Calculations on the (O(C)–O(C)) defect complex in carbon (C) [Fd-3m, No. 227] (charge -1, spin 1/2, about Cs symmetry, nucleus: C with 4 C at 1.49 to 1.55 Å, 1.49 Å from the atom with the most spin) with HSE06 yield a carbon-13 contact hyperfine coupling of -24.3 MHz, a dipolar part of the ¹³C hyperfine interaction, (A∥ − A_iso)/2 of 0.91 MHz, a N↑ − N↓ in the atom's Voronoi cell of -0.006 electrons, a site-projected net spin of s character (PAW sphere) of -0.004 electrons and a l = 1 component of the spin population in the atom's PAW sphere of -0.017 electrons.